Calculated properties

Q: What does PET-OMAD, harmonic (on a structure that the potential relaxed and DFT didn't) give for monoclinic InCsSiTe₄ in P2 (element: In)?
A: The lowest zone-center optical phonon frequency (MLIP, imaginary shown as negative) is 38 cm^-1, the highest Γ-point phonon frequency without LO-TO splitting (machine-learning potential) is 396 cm^-1, the lowest cell-doubling zone-boundary phonon frequency (MLIP, imaginary modes shown as negative) is 18 cm^-1, the frequency of the most unstable phonon mode with a machine-learned interatomic potential (negative, or 0 if all modes are stable) is 0 cm^-1, the maximum phonon frequency (machine-learning potential) is 398 cm^-1 and the ⟨ω_ph⟩ (ML potential) is 120 cm^-1.

Q: What does PBEsol with the coupling to phonons give for La3Th in Pm-3m?
A: The Sommerfeld coefficient is 60.91 mJ/(mol K²).

Task: estimate the DFT (r2SCAN) result for tetragonal LiSb₂ in P4/mbm.
Answer: formation energy from the elements -0.25 eV per atom

Q: What does r²SCAN+rVV10 give for orthorhombic Hf₂N₂Se in Immm?
A: The formation energy from the elements is -1.91 eV per atom.

Task: estimate the DFT (PBEsol) result for hexagonal InCuLa in P-62m.
Answer: calculated E_g 0.00 eV

Task: estimate the DFT (r2SCAN) result for hexagonal PdMgLu in P-62m.
Answer: hyperbolic bandwidth 0.00 eV, chroma C* 7, lightness L* 83, CIELAB red–green component -2, b* value 6 and minimum plasma energy over polarizations 3.02 eV

Q: What does r²SCAN+D4 give for orthorhombic BiBr₃ in Immm (remark: or more)?
A: The maximum directional electron effective mass is 50 m_0.

Task: estimate the DFT (r2SCAN) result for cubic Nb₂LaBaO₆ in Fm-3m.
Answer: formation energy from the elements -3.05 eV per atom

Task: estimate the r²SCAN+rVV10 result for ZnS2 in Pa-3.
Answer: formation energy from the elements -0.54 eV per atom

Task: estimate the DFT (r2SCAN) result for Ba4O3(O2) in I4mm.
Answer: magnetic moment 0.00 Bohr magnetons per atom

Task: estimate the r²SCAN, averaged at 300 K result for double perovskite WZnCa₂O₆.
Answer: mean hole effective mass m_h* 2.24 m_0

Task: estimate the isotropic Eliashberg theory in PBEsol result for cubic Tc₂TaZr in Fm-3m.
Answer: isotropic Eliashberg T_c 0.7 K